Formula & Case & Theory & Remark & Result \\
\hline
α-cristobalite SiO2(101) with 4.9 NH2 per nm² & etch step (*O)3SiF + HF(g) + NH3(g) → (*O)2SiF2 + *OH + NH3(g) (HF breaking the Si-O back bond, with NH3 as the proton's relay), 1.63 nm² cell & HSE06-D3(BJ)//r2SCAN+rVV10 with a ωB97M-V cluster correction & r2SCAN+rVV10 missed its lab check on barriers; a better way to the gas may need less; the surface is metastable, as it has a lower form & overall barrier (largest rise from any state to a later one, desorption included) 1.18 eV \\
Ge(111) whose top-layer Ge atoms each carry one H & etch step (*Ge)SiH2Cl + H(g) → *Ge• + SiH3Cl(g) (H• breaking the last Si-Ge back bond, from the Si side), in-plane supercell area: 1.25 nm2 & RPBE//r2SCAN+rVV10 & r2SCAN+rVV10 missed its lab check on barriers; no saddle was found; semilocal DFT tends to lower or remove radicals' barriers & overall barrier (largest rise from any state to a later one, desorption included) 0.04 eV \\
hydroxylated α-Al2O3(0001), with 15.3 bridging OH per nm² & reaction O-H* + In(acac)3 → O-In(acac)2* + Hacac (first ligand exchange), 1.37 nm² cell & HSE06-D3(BJ)//r2SCAN+rVV10 & r2SCAN+rVV10 missed its lab check on barriers; a higher saddle may lie on the way & overall barrier (largest rise from any state to a later one, desorption included) 1.34 eV \\
outward diffusion of N at the stepped Ir(211) surface & the most weakly bound atom of an adsorbed layer of 5.5 N atoms/nm² (4 per cell), with the others left on the surface, from its most stable site 2.15 to 4.3 Å deep to that up to 2.15 Å deep & r2SCAN+rVV10 on rescaled rev-vdW-DF2 geometries & not checked against measurements & overall barrier (without zero-point energy) 1.77 eV \\
outward diffusion of N at the Si-terminated hexagonal MoSi2(10-11) surface & the most weakly bound atom of an adsorbed layer of 5.6 N atoms/nm² (4 per cell), with the others left on the surface, from its most stable site 2.15 to 4.3 Å deep to that up to 2.15 Å deep & rev-vdW-DF2 & not checked against measurements; the layer reconstructs the surface, and other reconstructions may be lower; a lower route may have been missed & overall barrier (without zero-point energy) 0.56 eV; zero-point correction to the barrier -0.03 eV; rate prefactor (300 °C) 8.6e+12 s⁻¹ \\
inward diffusion of F at the Co/Si-terminated CoSi2(110) surface & the most weakly bound atom of an adsorbed layer of 9.9 F atoms/nm² (8 per cell), with the others left on the surface, from its most stable site on the surface to that up to 2.15 Å deep & rev-vdW-DF2 & not checked against measurements; the shallow and deep sites lie at nearly one depth; the layer reconstructs the surface, and other reconstructions may be lower; metastable, as a structure with a displaced host atom lies lower; the saddle leads to a state with another adatom moved & overall barrier (without zero-point energy) 3.24 eV; zero-point correction to the barrier 0 eV; rate prefactor (300 °C) 1.1e+12 s⁻¹ \\
alpha-AlF₃ (01-12), 5-fold coordinated site & ligand transfer F* + AlCl(CH3)2 → CH3* + AlFCl(CH3), which hands CH3 to a top Al atom (originally bonded to 5 F), in-plane supercell area: 1.92 nm2 & r2SCAN+rVV10 & this method missed its lab check on barriers; a higher saddle may lie on the way; a lower path may exist; a more strongly bound state lies off this path; the saddle may be that of another motion & overall barrier (largest rise from any state to a later one, desorption included) 3.09 eV \\
O out-diffusion at Si-terminated ZrSi₂(021) & axes c < a < b, the most weakly bound atom of an adsorbed layer of 4.9 O atoms/nm² (3 per cell), with the others left on the surface, from its most stable site up to 2.58 Å deep to that on the surface & BEEF-vdW on rescaled rev-vdW-DF2 geometries & not checked against measurements & overall barrier (without zero-point energy) 0.73 eV \\
silicon ingress at the (110) face of niobium & 1.6 Si atoms/nm², from the most stable surface site to the most stable site 2.15–4.3 Å below the surface & BEEF-vdW on rescaled rev-vdW-DF2 geometries & not checked against measurements; a lower route may have been missed; the saddle leads to a state with a displaced host atom & overall barrier (without zero-point energy) 3.44 eV \\
oxygen ingress at the (0001) face of ruthenium & 6 O adatoms per cell (10.5 per nm²), the least tightly bound one going from its lowest-energy absorbed state up to 2.15 Å deep to the lowest-energy one 2.15–4.3 Å deep, the rest staying on the surface & BEEF-vdW on rescaled rev-vdW-DF2 geometries & not checked against measurements & overall barrier (without zero-point energy) 1.98 eV \\
fivefold site on the (100) surface of ScF₃ & ligand transfer F* + BBr3 → Br* + BFBr2, which hands Br to a top Sc atom (originally bonded to 5 F), in-plane supercell area: 1.62 nm2 & RPBE//r2SCAN+rVV10 & r2SCAN+rVV10 missed its lab check on barriers; a higher saddle may lie on the way; a lower path may exist; a more strongly bound state lies off this path; the saddle covers only a later part of the step & overall barrier (largest rise from any state to a later one, desorption included) 0.33 eV \\
O diffusion toward the bulk at the Si-terminated NbSi₂(10-12) surface & from the most stable adsorbed state of O to its most stable absorbed state at depth ≤ 2.15 Å, at 1.0 atoms/nm² & rev-vdW-DF2 & not checked against measurements; the saddle leads to a state with a displaced host atom & overall barrier (without zero-point energy) 2.26 eV; zero-point correction to the barrier -0.01 eV \\
outward hopping of atomic P at the Rh(111) facet & 1.8 P/nm², subsurface (2.15–4.3 Å) → surface, most stable sites & r2SCAN+rVV10 on rescaled rev-vdW-DF2 geometries & not checked against measurements; the slab may have a lower magnetic state; the saddle leads to a state with a displaced host atom & overall barrier (without zero-point energy) 0.79 eV \\
S diffusion toward the bulk at the Al-terminated Al₃Ta(110) surface & 1.4 S atoms/nm², from the most stable surface site to the most stable site 2.15–5 Å below the surface & RPBE on rescaled rev-vdW-DF2 geometries & not checked against measurements; the saddle leads to a state with a displaced host atom & overall barrier (without zero-point energy) 6.16 eV \\
Cl diffusion toward the bulk at the Al-terminated Al₃Ti(110) surface & 1.4 Cl atoms/nm², from the most stable surface site to the most stable site 2.15–5 Å below the surface & RPBE on rescaled rev-vdW-DF2 geometries & not checked against measurements; the saddle leads to a state with a displaced host atom & overall barrier (without zero-point energy) 5.80 eV \\
F out-diffusion at Al-terminated NiAl(100) & 4.5 fluorine adatoms per square nanometer (3 per cell), all left on the surface but the most weakly bound, which reaches its best buried site no deeper than 2.15 Å from its best site 2.15 to 4.3 Å down & rev-vdW-DF2 & not checked against measurements & overall barrier (without zero-point energy) 0.12 eV; zero-point correction to the barrier -0.01 eV; rate prefactor (300 °C) 4.5e+12 s⁻¹ \\